Simulation summary

| Formula | Symmetry | Theory | Absorption cross section per unit volume of a small sphere in water from 400 to 700 nm [μm²/μm³] | Absorption cross section per unit volume of a small sphere in water from 700 to 1350 nm [μm²/μm³] |
|---|---|---|---|---|
| BaPdInGe2 | I4mm | r2SCAN | 23 | 5.2 |
| La2ZnSnBi3 | P-4m2 | r²SCAN+rVV10 | 13 | 8.2 |
| Mg2Zn3Ga8 | C2/m | r2SCAN | 7.0 | 2.4 |
| Ta3Fe2Ru | P4/mmm | r2SCAN | 10 | 4.3 |